Calculated properties

Formula & Case & Method & Remark & 0 K thermochemical threshold energy [eV] \\
\hline
gas-phase dissociative ionization e⁻ + HfCp(OH)2 → Hf(OH)2 + Cp⁺ + 2 e⁻ & - & PBE0-D3(BJ)//ωB97X-D3(BJ) & not checked against measurements & 12.56 \\
the gas-phase dissociative ionization e⁻ + CH2FCH2 → C2H4⁺ + F + 2 e⁻ & parent molecule: 2-fluoroethyl radical & B2GP-PLYP-D3(BJ)//ωB97X-D3(BJ) & not checked against measurements & 12.26 \\
gas-phase dissociative ionization e⁻ + AlCl(OtBu) → Al(OtBu) + Cl⁺ + 2 e⁻ & - & B2GP-PLYP-D3(BJ)//ωB97X-D3(BJ) & not checked against measurements & 15.88 \\
IrH(CO)⁻ formation through loss of neutral CO in DEA to gaseous IrH(CO)$_{2}$ & - & CCSD(T)//ωB97X-D3(BJ) & not checked against measurements; includes a large, rough spin-orbit shift & -0.06 \\
gas-phase reaction e + Si$_{2}$H$_{4}$ → Si$_{2}$H$_{3}$ + H⁺ + 2e & parent molecule: disilene & ωB97M-V//ωB97X-D3(BJ) & not checked against measurements & 16.73 \\
dissociative attachment of a free electron to CH$_{2}$Br (gas phase, products CH$_{2}$⁻ and Br) & - & r²SCAN-D4//ωB97X-D3(BJ) & not checked against measurements & 2.87 \\
NCC⁻ formation through loss of neutral CH in DEA to gaseous HC$_{3}$N & parent molecule: cyanoacetylene & r²SCAN-D4//ωB97X-D3(BJ) & not checked against measurements & 6.24 \\
dissociative attachment of a free electron to HfH$_{3}$Cl (gas phase, products HfH$_{2}$Cl⁻ and H) & - & PBE0-D3(BJ)//ωB97X-D3(BJ) & not checked against measurements & 2.46 \\
dissociative electron ionisation of isolated GaH(OH) (products: GaH, OH⁺, 2 e⁻) & - & CCSD(T)//ωB97X-D3(BJ) & not checked against measurements & 15.84 \\
gas-phase dissociative ionization e⁻ + triaz → CH3CHNNNCH(CH3)2⁺ + CH3 + 2 e⁻ & parent molecule: the neutral radical of the 1,3-diisopropyltriazenido ligand & r²SCAN-D4//ωB97X-D3(BJ) & not checked against measurements & 9.02 \\
CF$_{3}$⁻ formation from GeH(CF$_{3}$) by gas-phase DEA with loss of neutral GeH & - & PBE0-D3(BJ)//ωB97X-D3(BJ) & not checked against measurements & 1.06 \\
gas-phase dissociative electron attachment e⁻ + BH(NEt2) → B(NEt2) + H⁻ & - & PBE0-D3(BJ)//ωB97X-D3(BJ) & not checked against measurements & 2.53 \\
gas-phase dissociative ionization e⁻ + GaMe2(OH2) → GaMe(OH2)⁺ + CH3 + 2 e⁻ & - & r²SCAN-D4//ωB97X-D3(BJ) & not checked against measurements & 8.34 \\
gas-phase dissociative electron attachment e⁻ + YCp3 → YCp2⁻ + Cp & - & r²SCAN-D4//ωB97X-D3(BJ) & not checked against measurements & 3.41 \\
reaction BH$_{2}$(OH)(g) + e⁻ → BH$_{2}$⁺(g) + OH(g) + 2e⁻ & - & r²SCAN-D4//ωB97X-D3(BJ) & not checked against measurements & 14.80 \\
dissociative attachment of a free electron to SeOF (gas phase, products SeF⁻ and O) & - & B2GP-PLYP-D3(BJ)//ωB97X-D3(BJ) & not checked against measurements & 2.11 \\